{"compound": "Ni2Pd4Au3In3", "space_group": "P3m1", "method": "PET-OMat-S (machine-learned potential)", "volume [Å³ per atom]": 16.6}
{"compound": "ZnFe3", "space_group": "Fm-3m", "method": "PBEsol", "volume [Å³ per atom]": 11.6}
{"compound": "Zn3HgSSe3", "space_group": "Cm", "system": "+1.2% biaxial strain in the (001) plane", "method": "PBEsol", "volume [Å³ per atom]": 23.3}
{"compound": "RhLiS2", "space_group": "R-3m", "method": "r2SCAN", "volume [Å³ per atom]": 15.8}